DFT results

Formula	Space group	System	Method	Remark	Result
bilayer of a-HfO2 on top of a-InGaZn4O7	-	O atom (bonded to 1 H at 0.97 Å, 1 Zn at 1.96 Å and 1 Hf at 2.18 Å; bonded to the added H; 0.7 Å into the amorphous InGaZn4O7 from the interface) at an O vacancy with added 2 H (charge +4; 2.0 Å into the amorphous InGaZn4O7 from the interface) in a stack	PBEsol ΔSCF on HSE06 geometries	atoms' shifts narrowly missed their lab check; one small model of the interface; includes a wider rearrangement of the stack; the passivant doesn't stay bonded at the defect	ΔBE(O 1s) vs. the interior mean of defect-free amorphous InGaZn4O7 1.40 eV; O 1s initial-state shift with respect to the average binding energy in the interior of the amorphous InGaZn4O7 without the defect 0.67 eV; ΔBE(O 1s), final-state component, w.r.t. avg. BE inside defect-free a-InGaZn4O7 0.73 eV
non-crystalline In–Ga–Zn oxide with [In]:[Ga]:[Zn] = 10:1:1	-	O atom (of a hydroxyl; neighbours Zn at 2.09 Å (which has 5 O), In at 2.20 Å (6 O), In at 2.29 Å (5 O); H at 0.969 Å; 0.97 Å from the defect) at interstitial H (charge -1; as a hydroxyl; nearest metals Zn at 2.5 Å, In at 2.6 Å, In at 2.8 Å, In at 2.9 Å and In at 3.3 Å)	r2SCAN ΔSCF	a learned potential made the glass; it may ionize in a larger cell; metals trap two of the electrons, and in HSE06 such forms are almost never as stable as charge +1; without the cell's charged background, about 0.2 eV higher per unit of positive charge	XPS chemical shift ΔEb of the O 1s level relative to its mean in the defect-free film 1.46 eV
O diffusion along the Σ7 (0001) twist grain boundary in hcp Ru	-	-	RPBE	the same calculation in r2SCAN missed its lab check	energy barrier for interstitial oxygen migration parallel to [3-1-20] 1.19 eV; energy barrier for interstitial oxygen migration parallel to [-15-40] 1.19 eV
Mo3Si	Pm-3n, #223	germanium substitutional on silicon, rich limits set by the pure elements or spontaneous vacancies, ignoring other compounds	optB86b-vdW on r2SCAN geometries	not checked against measurements	heat of solution of bulk germanium at the Mo-rich limit -0.61 eV; heat of solution of bulk germanium at the Si-rich limit 0.61 eV
non-crystalline In–Ga–Zn oxide with [In]:[Ga]:[Zn] = 4:1:1	-	In atom (bonded to 5 O; 3.30 Å from the defect) at interstitial H (charge -1; as H on metal; nearest metals Zn at 1.7 Å, In at 1.8 Å, Ga at 2.8 Å, In at 3.3 Å and In at 3.4 Å)	HSE06 on r2SCAN geometries	such values missed their lab check, which had only other elements; a learned potential made the glass; usually not the lowest form at this charge; the sign means little, as η is near 1	nuclear quadrupole interaction constant C_Q(¹¹⁵In) 123 MHz
In-Ga-O in the amorphous phase (In:Ga at. ratio 1:5)	-	Ga atom (neighbours O at 1.85, 1.85, 1.87, 2.02 and 2.35 Å; nearest metal Ga at 2.76 Å; 4.1 Å from the defect) at an O vacancy with one H 2.1 Å away (charge 0; as H on metal; the missing O was bonded to 3 Ga; the metals nearest to the vacant site are Ga at 1.7 Å, Ga at 2.2 Å, Ga at 2.4 Å, Ga at 3.2 Å and Ga at 3.4 Å)	LAK on r2SCAN geometries	not checked against measurements; a learned potential made the glass; the isotropic part lacks core polarization; this form is never the stable one in HSE06	isotropic hyperfine coupling a_iso of gallium-69 47.2 MHz; ⁶⁹Ga principal hyperfine coupling (smallest in magnitude) 45.3 MHz; principal ⁶⁹Ga hyperfine coupling constant of intermediate magnitude 45.6 MHz; largest-magnitude principal value of the ⁶⁹Ga hyperfine tensor 50.5 MHz
monoclinic ZrO2	P21/c, #14	oxygen self-interstitial next to a niobium substitutional on zirconium, charge -2, spin 1/2, about C1 symmetry, nucleus: O with 1 Nb at 2.09 Å, 2 Zr at 2.09 to 2.17 Å and 2 O at 2.32 to 2.37 Å, part of the defect, 2.09 Å from the atom with the most spin	r2SCAN on HSE06 geometries	-	eQV_zz/h at the ¹⁷O nucleus 1.96 MHz; Voronoi spin population of the atom 0.029 electrons
In-Zn-O in the amorphous phase (In:Zn at. ratio 1:1)	-	In atom (bonded to 5 O at 2.09 to 2.35 Å), defect-free, quenched sample 6	r2SCAN with semicore states	such values missed their lab check, which had only other elements; a learned potential made the glass	nuclear quadrupole interaction constant C_Q(¹¹⁵In) -147 MHz